Computed values

Ba3In4Sn4 (Immm), (100) surface, ending in Ba3In4Sn4 over Ba3In4Sn4
functional: r2SCAN
surface energy per unit area: 0.53 J/m2

Mg4RhCu (110) surface (I422), outermost layer a half-occupied layer of Mg, subsurface Mg
functional: r2SCAN
averaged surface energy E_surf: 1.18 J/m2
directionally averaged mean tensile surface stress f: 0.6 N/m